Calculated properties

When Ba4Zn3Ga [Pmm2] is calculated with DFT-r2SCAN, the single-crystal elastic constant C44 is 11.6 GPa, the single-crystal elastic constant C55 is 7.0 GPa and the single-crystal elastic constant C66 is 7.6 GPa.
We ran DFT-r2SCAN on Ag₃Zr₂F₁₄ [P1̄] and found that its single-crystal elastic constant C45 is 7.6 GPa, its single-crystal elastic constant C46 is 15.4 GPa and its single-crystal elastic constant C56 is 23.0 GPa.
We ran r2SCAN+rVV10 on C26H28N6 [P-1] and found that its single-crystal elastic constant C24 is 4.5 GPa, its single-crystal elastic constant C25 is 0.0 GPa, its single-crystal elastic constant C26 is 1.0 GPa, its single-crystal elastic constant C34 is -1.2 GPa, its single-crystal elastic constant C35 is -2.8 GPa and its single-crystal elastic constant C36 is 0.2 GPa.
When NbV₂B [Cmcm] is calculated with DFT-r2SCAN, the single-crystal elastic constant C44 is 105 GPa, the single-crystal elastic constant C55 is 143 GPa and the single-crystal elastic constant C66 is 109 GPa.
When GaTeSe₂ [P1] is calculated with r2SCAN+rVV10, the single-crystal elastic constant C45 is -2.4 GPa, the single-crystal elastic constant C46 is -2.1 GPa and the single-crystal elastic constant C56 is 2.1 GPa.
We ran r2SCAN+rVV10 on La₆PtP₂S₃ [C2/m] and found that its single-crystal elastic constant C46 is -7.2 GPa.
We ran DFT-r2SCAN on Ti4Nb4Mo3 [C2/m] and found that its single-crystal elastic constant C11 is 216 GPa, its single-crystal elastic constant C12 is 157 GPa, its single-crystal elastic constant C13 is 136 GPa, its single-crystal elastic constant C22 is 221 GPa, its single-crystal elastic constant C23 is 137 GPa and its single-crystal elastic constant C33 is 206 GPa.
When Ti3RuPd4 [P4/mmm] is calculated with DFT-r2SCAN, the single-crystal elastic constant C11 is 247 GPa, the single-crystal elastic constant C12 is 186 GPa, the single-crystal elastic constant C13 is 150 GPa, the single-crystal elastic constant C33 is 248 GPa, the single-crystal elastic constant C44 is 75.7 GPa and the single-crystal elastic constant C66 is 102 GPa.